Simulation summary

Ga2MgAs2 [R-3m] by r2SCAN+rVV10 → mass density 4.97 g/cm3, decomposition energy (negative if stable) 75 meV/atom, E_coh per atom 3.22 eV/atom, DOS at EF 0.06 per eV per atom
PtCr [C2/m] by r2SCAN → mass density 13.89 g/cm3, decomposition energy (negative if stable) 229 meV/atom, E_coh per atom 4.83 eV/atom, DOS at EF 0.72 per eV per atom
Ga8C [P-1] by r2SCAN → mass density 5.59 g/cm3, decomposition energy (negative if stable) 41 meV/atom, E_coh per atom 3.33 eV/atom, DOS at EF 0.16 per eV per atom
WScAs3 [P2_1/m] by r2SCAN+rVV10 → mass density 8.33 g/cm3, decomposition energy (negative if stable) 87 meV/atom, E_coh per atom 4.97 eV/atom, DOS at EF 0.19 per eV per atom
CoMnSe3 [C2/m] by r2SCAN+rVV10 → mass density 6.33 g/cm3, decomposition energy (negative if stable) 72 meV/atom, E_coh per atom 3.83 eV/atom, DOS at EF 0.29 per eV per atom
SnFe4TaTiGe [P4/mmm] by r2SCAN → mass density 9.77 g/cm3, E_coh per atom 4.92 eV/atom, DOS at EF 0.489 per eV per atom
TeS7 [P212121] by r2SCAN+rVV10 → mass density 2.62 g/cm3, decomposition energy (negative if stable) 34 meV/atom, E_coh per atom 2.97 eV/atom
HfFe7Co8 [Pm-3m] by r2SCAN → mass density 9.00 g/cm3, decomposition energy (negative if stable) 47 meV/atom, E_coh per atom 5.00 eV/atom, DOS at EF 0.31 per eV per atom
Rh3CrO6 [Pbca] by r2SCAN+U → mass density 7.55 g/cm3, decomposition energy (negative if stable) 3 meV/atom
BiSn [Fm-3m] by r2SCAN+rVV10 → mass density 8.81 g/cm3, E_coh per atom 2.94 eV/atom, DOS at EF 0.447 per eV per atom
CrB2 [R-3m] by r2SCAN → mass density 5.25 g/cm3, decomposition energy (negative if stable) 28 meV/atom, E_coh per atom 5.61 eV/atom, DOS at EF 0.30 per eV per atom; vs measured: CrB2 (P6/mmm): density = 5.1 g/cm³
Sr3O2 [P4/mmm] by r2SCAN → mass density 3.82 g/cm3, decomposition energy (negative if stable) 28 meV/atom, E_coh per atom 4.57 eV/atom, DOS at EF 0.17 per eV per atom